First-principles data

Compound, System, Method, Remark, "Ni 2p3/2 BE (vs. E_F, one-point calibration to experiment) [eV]"
pristine (010) facet of Pnma NiSi (smallest lattice constant b), "surface Ni atom (bonded to H and 3 Si, and to Si of the adsorbate; 0.2 Å above the adsorbate-free surface's top heavy atom) beside intact adsorbed SiH2, surface coverage 0.89 nm⁻²", r²SCAN ΔSCF on r²SCAN+rVV10 geometries, "its lab check passed, but had no case like this; the thin slab distorts; the surface is metastable, as it has a lower form; its calibration, in a metal, may not carry over; at best metastable, as a reacted form is lower; a bond of the surface opens", 852.84